SnSi5C6 (P3m1, #156) (-1.2% biaxial strain in the (0001) plane) was studied in PBE+D3 (remark: doubtful: it includes the strain energy of another functional's geometry), where its E_strain equals 3.911 meV/atom.

Within PET-OMat-S (machine-learned potential), Nb4TaVC2N4 (Cm, #8) (+2% uniaxial strain along [100]) is found to have an E_strain of 6.692 meV/atom and a uniaxial stress (tension positive) of 9.405 GPa.

Ga4PAs2Sb (Amm2) (+1% uniaxial strain along [010]) was studied in PBE, where its E_strain equals 0.678 meV/atom and its uniaxial stress (tension positive) equals 0.965 GPa.

Ru2NiAl3 (Cmmm) (-0.75% biaxial strain in the (001) plane) was studied in SevenNet-l3i5 (machine-learned potential), where its E_strain equals 1.286 meV/atom and its average in-plane stress (σ_xx + σ_yy)/2 (tensile > 0) equals -2.061 GPa.

LiAgSe (P4/nmm, #129) (-2% biaxial strain in the (001) plane) was studied in MACE-MPA-0 (machine-learned potential), where its E_strain equals 3.695 meV/atom and its average in-plane stress (σ_xx + σ_yy)/2 (tensile > 0) equals -1.641 GPa.

Within r2SCAN, rock-salt CaTe (Fm-3m, #225) (+2% uniaxial strain along [001]) is found to have an E_strain of 3.142 meV/atom and a uniaxial stress (tension positive) of 1.527 GPa.

Within SevenNet-l3i5 (machine-learned potential), ordered In0.5Ga0.5AlO3 (R3, #146) (+1.2% uniaxial strain along [0001]) is found to have an E_strain of 1.183 meV/atom and a uniaxial stress (tension positive) of 3.183 GPa.

KLaTi2O6 (Amm2) (+1% biaxial strain in the (001) plane, other dimensions held) was studied in PW91, where its E_strain equals 2.783 meV/atom and its average in-plane stress (σ_xx + σ_yy)/2 (tensile > 0) equals 3.601 GPa.

Within PBEsol, WCu (P4/mmm, #123) (-3% biaxial strain in the (001) plane) (remark: doubtful) is found to have an E_strain of 24.41 meV/atom.

Fe2Co3Ni3 (P-4m2, #115) (+2.25% biaxial strain in the (001) plane) was studied in MEAM (force field), where its E_strain equals 8.469 meV/atom and its average in-plane stress (σ_xx + σ_yy)/2 (tensile > 0) equals 5.069 GPa.

Within GFN1-xTB (tight binding), ZnIn6GeN8 (P3m1, #156) (+3.38% shear strain between [1-100] and [0001]) is found to have an E_strain of 1.324 meV/atom and a σ_shear of 0.766 GPa.

ordered Si0.5Ge0.5 (Cm, #8) (+3.6% biaxial strain in the (001) plane) was studied in Tersoff (force field), where its E_strain equals 27.48 meV/atom and its average in-plane stress (σ_xx + σ_yy)/2 (tensile > 0) equals 5.481 GPa.

Ti2W2AlC3 (P3m1, #156) (-2% uniaxial strain along [0001]) was studied in PET-OMAD-S (machine-learned potential), where its E_strain equals 4.048 meV/atom and its uniaxial stress (tension positive) equals -5.431 GPa.

Within MACE-MPA-0 (machine-learned potential), Cs5Cl3Br2 (Cmmm) (+2% uniaxial strain along [010]) is found to have an E_strain of 0.601 meV/atom and a uniaxial stress (tension positive) of 0.242 GPa.

Within PBEsol, ordered Al0.75Ga0.25P (Cm, #8) (+2.4% uniaxial strain along [010]) is found to have an E_strain of 4.425 meV/atom and a uniaxial stress (tension positive) of 2.906 GPa.

Hf2Zr2C3N (R-3m) (+1.6% biaxial strain in the (10-10) plane) was studied in PET-OMat-S (machine-learned potential), where its E_strain equals 9.686 meV/atom and its average in-plane stress (σ_xx + σ_yy)/2 (tensile > 0) equals 7.517 GPa.

Within PBE0, BC2N (P2221) (-2.4% biaxial strain in the (010) plane, other dimensions held) (remark: doubtful: it includes the strain energy of another functional's geometry) is found to have an E_strain of 16.42 meV/atom.

Within PBE, Ta2O5 (Cmmm, #65) (+2% biaxial strain in the (100) plane, other dimensions held) is found to have an E_strain of 18.11 meV/atom and an average in-plane stress (σ_xx + σ_yy)/2 (tensile > 0) of 10.14 GPa.

ordered Mg0.5Zn0.5Se (P4/mmm, #123) (+6.75% shear strain between [110] and [001]) was studied in PET-OMAD-S (machine-learned potential), where its E_strain equals 10.03 meV/atom and its σ_shear equals 2.535 GPa.

Within PET-OMAD-S (machine-learned potential), In8P5As3 (Pm) (+2.4% uniaxial strain along [100], other dimensions held) is found to have an E_strain of 5.339 meV/atom and a uniaxial stress (tension positive) of 2.630 GPa.

CoPtPdNi (Pm, #6) (+1% biaxial strain in the (001) plane, other dimensions held) was studied in PET-OMat-S (machine-learned potential), where its E_strain equals 3.139 meV/atom and its average in-plane stress (σ_xx + σ_yy)/2 (tensile > 0) equals 3.717 GPa.

Within HSE06, ordered In0.25Sc0.25Al0.5N (P3m1, #156) (-1% biaxial strain in the (10-10) plane) (remark: doubtful: it includes the strain energy of another functional's geometry) is found to have an E_strain of -2.185 meV/atom.

MnFe2CoNi8 (P4/mmm, #123) (-4.5% uniaxial strain along [001], other dimensions held) was studied in PET-OMat-S (machine-learned potential), where its E_strain equals 16.78 meV/atom and its uniaxial stress (tension positive) equals -11.27 GPa.

Within PBEsol+D3(BJ), cubic CdS (F-43m, #216) (+3% uniaxial strain along [001]) is found to have an E_strain of 1.864 meV/atom and a uniaxial stress (tension positive) of 0.881 GPa.